Crystal  Space group  Method  Remark  Result
NiFe6Ge6 (nickel iron germanide)  Immm  MACE-MPA-0 (machine-learned potential)  -  Hill-averaged shear modulus GH 58.75 GPa; Young's modulus E in the Hill approximation 152.7 GPa; VRH Poisson's ratio 0.299; longitudinal sound speed in the polycrystalline material 5.091 km/s; S-wave velocity of the polycrystalline material 2.724 km/s; elastic-constant Debye temperature TD 381.5 K
intermetallic Fe3GaTl2  P4/mmm  DFT-LDA  -  Hill-averaged shear modulus GH 35.02 GPa; Young's modulus E in the Hill approximation 95.09 GPa; elastic constant C11 138.8 GPa; elastic constant C12 106.0 GPa; elastic constant C13 92.08 GPa; elastic constant C33 145.7 GPa
Sc2TiN3  Cmmm  MACE-MPA-0 (machine-learned potential)  -  Hill-averaged shear modulus GH 169.1 GPa; Young's modulus E in the Hill approximation 406.3 GPa; VRH Poisson's ratio 0.202; longitudinal sound speed in the polycrystalline material 9.898 km/s; S-wave velocity of the polycrystalline material 6.052 km/s; elastic-constant Debye temperature TD 900.6 K
Fr2KGaCl6 (francium potassium gallium chloride)  Fm-3m  PET-MAD-S 1.6 (machine-learned potential)  -  Hill-averaged shear modulus GH 11.39 GPa; Young's modulus E in the Hill approximation 29.28 GPa; elastic constant C11 45.82 GPa; elastic constant C12 11.15 GPa; elastic constant C44 8.55 GPa; VRH Poisson's ratio 0.285
intermetallic MnAu2Ga  Pmmm  MACE-MPA-0 (machine-learned potential)  doubtful: it relaxed to a cell whose proportions differ from the given one's by over 8%  Hill-averaged shear modulus GH 17.63 GPa; Young's modulus E in the Hill approximation 49.86 GPa; VRH Poisson's ratio 0.414; longitudinal sound speed in the polycrystalline material 3.077 km/s; S-wave velocity of the polycrystalline material 1.178 km/s; elastic-constant Debye temperature TD 154.9 K
Mg2BO3F  R-3c  r2SCAN meta-GGA  -  Hill-averaged shear modulus GH 19.36 GPa; Young's modulus E in the Hill approximation 53.74 GPa; elastic constant C11 163.1 GPa; elastic constant C12 68.41 GPa; elastic constant C13 54.11 GPa
Ca2C (calcium carbide)  Fm-3m  r2SCAN meta-GGA  -  Hill-averaged shear modulus GH 32.66 GPa; Young's modulus E in the Hill approximation 82.38 GPa; elastic constant C11 153.1 GPa; elastic constant C12 9.62 GPa; elastic constant C44 18.07 GPa
W2AlC  P63/mmc  SevenNet-0 (machine-learned potential)  -  Hill-averaged shear modulus GH 45.80 GPa; Young's modulus E in the Hill approximation 127.5 GPa; elastic constant C11 257.9 GPa; elastic constant C12 141.2 GPa; elastic constant C13 173.1 GPa; elastic constant C33 306.1 GPa
intermetallic Cr2AgCu  P4/mmm  PET-OMat-S (machine-learned potential)  -  Hill-averaged shear modulus GH 62.44 GPa; Young's modulus E in the Hill approximation 167.3 GPa; highest zone-center phonon frequency of the computed cell 279.3 cm^-1; VRH Poisson's ratio 0.340
intermetallic Fe2Co3PtNi2  Pmm2  MACE-MPA-0 (machine-learned potential)  -  Hill-averaged shear modulus GH 87.43 GPa; Young's modulus E in the Hill approximation 228.6 GPa; VRH Poisson's ratio 0.307; longitudinal sound speed in the polycrystalline material 5.494 km/s; S-wave velocity of the polycrystalline material 2.897 km/s; elastic-constant Debye temperature TD 421.5 K
AgCuInTe3 (silver copper indium telluride)  Cm  MACE-MPA-0 (machine-learned potential)  -  Hill-averaged shear modulus GH 10.83 GPa; Young's modulus E in the Hill approximation 29.74 GPa; VRH Poisson's ratio 0.374; longitudinal sound speed in the polycrystalline material 3.036 km/s; S-wave velocity of the polycrystalline material 1.363 km/s; elastic-constant Debye temperature TD 144.5 K
Co3Ir3Al5Ge (cobalt iridium aluminum germanide)  Cmm2  MACE-MPA-0 (machine-learned potential)  -  Hill-averaged shear modulus GH 98.40 GPa; Young's modulus E in the Hill approximation 257.8 GPa; VRH Poisson's ratio 0.310; longitudinal sound speed in the polycrystalline material 5.852 km/s; S-wave velocity of the polycrystalline material 3.071 km/s; elastic-constant Debye temperature TD 437.8 K
Ir8Ga  I4/mmm  MACE-MPA-0 (machine-learned potential)  -  Hill-averaged shear modulus GH 157.2 GPa; Young's modulus E in the Hill approximation 412.7 GPa; elastic constant C11 578.5 GPa; elastic constant C12 233.2 GPa; elastic constant C13 283.7 GPa; elastic constant C33 556.0 GPa
ordered In0.25Ga0.375Al0.375N  P3m1  PET-OMat-S (machine-learned potential)  -  Hill-averaged shear modulus GH 92.63 GPa; Young's modulus E in the Hill approximation 232.7 GPa; elastic constant C11 288.6 GPa; elastic constant C12 98.31 GPa; elastic constant C13 81.86 GPa; elastic constant C33 332.0 GPa
intermetallic Y3ZrRh4  P4/mmm  PET-OMAD-S (machine-learned potential)  -  Hill-averaged shear modulus GH 35.47 GPa; Young's modulus E in the Hill approximation 96.91 GPa; elastic constant C11 161.6 GPa; elastic constant C12 101.9 GPa; elastic constant C13 99.28 GPa; elastic constant C33 160.8 GPa
intermetallic CoPt5Zn4  P4/mmm  DFT (PBEsol)  -  Hill-averaged shear modulus GH 80.37 GPa; Young's modulus E in the Hill approximation 214.0 GPa; elastic constant C11 360.8 GPa; elastic constant C12 109.2 GPa; elastic constant C13 178.1 GPa; elastic constant C33 257.3 GPa
intermetallic MnIr7  I4/mmm  SevenNet-l3i5 (machine-learned potential)  -  Hill-averaged shear modulus GH 136.8 GPa; Young's modulus E in the Hill approximation 361.1 GPa; highest zone-center phonon frequency of the computed cell 225.2 cm^-1; VRH Poisson's ratio 0.320; longitudinal sound speed in the polycrystalline material 5.028 km/s; S-wave velocity of the polycrystalline material 2.588 km/s
intermetallic NiAg  Pmma  MACE-MPA-0 (machine-learned potential)  -  Hill-averaged shear modulus GH 32.08 GPa; Young's modulus E in the Hill approximation 88.01 GPa; VRH Poisson's ratio 0.372; longitudinal sound speed in the polycrystalline material 4.052 km/s; S-wave velocity of the polycrystalline material 1.831 km/s; elastic-constant Debye temperature TD 252.4 K
Ba3SnO4 (barium tin oxide)  Pmm2  r2SCAN meta-GGA  -  Hill-averaged shear modulus GH 31.91 GPa; Young's modulus E in the Hill approximation 83.19 GPa; VRH Poisson's ratio 0.303; longitudinal sound speed in the polycrystalline material 4.249 km/s; S-wave velocity of the polycrystalline material 2.257 km/s
Bi2O5  C2/c  MACE-MPA-0 (machine-learned potential)  -  Hill-averaged shear modulus GH 34.84 GPa; Young's modulus E in the Hill approximation 89.88 GPa; VRH Poisson's ratio 0.290; longitudinal sound speed in the polycrystalline material 3.788 km/s; S-wave velocity of the polycrystalline material 2.061 km/s; elastic-constant Debye temperature TD 281.4 K
intermetallic Co2TaAl  P4/mmm  PET-OMat-S (machine-learned potential)  -  Hill-averaged shear modulus GH 80.95 GPa; Young's modulus E in the Hill approximation 212.7 GPa; elastic constant C11 276.6 GPa; elastic constant C12 136.3 GPa; elastic constant C13 152.3 GPa; elastic constant C33 281.1 GPa
Gd3SnN (gadolinium tin nitride)  Pm-3m  MACE-MPA-0 (machine-learned potential)  -  Hill-averaged shear modulus GH 49.98 GPa; Young's modulus E in the Hill approximation 125.9 GPa; elastic constant C11 151.6 GPa; elastic constant C12 55.01 GPa; elastic constant C44 51.14 GPa; VRH Poisson's ratio 0.259
intermetallic W2IrPtNi2  P4mm  PET-OMat-S (machine-learned potential)  -  Hill-averaged shear modulus GH 106.3 GPa; Young's modulus E in the Hill approximation 280.0 GPa; elastic constant C11 441.7 GPa; elastic constant C12 142.1 GPa; elastic constant C13 193.6 GPa; elastic constant C33 353.1 GPa
intermetallic Mg4Zr4CuPd7  Cm  SevenNet-0 (machine-learned potential)  -  Hill-averaged shear modulus GH 29.73 GPa; Young's modulus E in the Hill approximation 82.15 GPa; VRH Poisson's ratio 0.382; longitudinal sound speed in the polycrystalline material 4.631 km/s; S-wave velocity of the polycrystalline material 2.026 km/s; elastic-constant Debye temperature TD 258.9 K